Simulation summary

| formula | symmetry | system | theory | formation energy [eV per atom] |
|---|---|---|---|---|
| CaY4Ge4Te | Pmmn | - | r2SCAN | -1.10 |
| Pb2LuTaO6 | Pnma | - | r2SCAN+rVV10 | -2.65 |
| rock-salt SrTe | - | no spin | r2SCAN+rVV10 | -2.04 |
| ordered In0.5Al0.5P | I-42d | - | r2SCAN | -0.56 |
| Mg3SnN | Pm-3m | - | r2SCAN | -0.49 |
| Bi4Si3O12 | I-43d | - | HSE06 | -2.04 |
| PdBi3 | Ccce | no spin | r2SCAN | -0.11 |
| PbSnTe2 | R-3m | - | r2SCAN+rVV10 | -0.38 |
| RbNa2Al4Ti6N13 | P3m1 | - | r2SCAN+rVV10 | -1.53 |
| Hf7Ti2Ge2N8 | P-6m2 | - | r2SCAN | -1.65 |
| Hf2MoC3 | P63/mmc | - | r2SCAN | -0.79 |
| Sc2Ta3Hg2C4 | R-3m | - | r2SCAN | -0.68 |